First-principles data

According to PBEsol, a Si substitutional on Ge (4-fold site) in CeGe3Ir in I4mm (1-in-15 replacement) has an a-axis lattice constant of 4.360 angstrom, a c of 9.959 angstrom, a mean distance between the dopant and its 4 nearest neighbours of 2.499 angstrom and a change in average atomic volume of -0.633 %.

According to r2SCAN, the (100) facet of La2MgY in C2/m (d_slab = 7.8 Å) has an E_vac − EF of 3.07 eV.

At the PBEsol level, W substituting for Ge (site 2 of 3) in CaGe2O5 in P-1 (1 in 12) (remark: doubtful: the moment doesn't fit the electron count, so bands are partly filled on this k-mesh) shows a net magnetic moment of the simulation cell (spin only) of 1.889 μB and a maximum site-projected spin moment of 0.832 μB.

According to PBEsol, Ba2IrO4 in I4/mmm has an average DOS within approximately ±0.4 eV of the Fermi level of 0.463 states/eV per atom.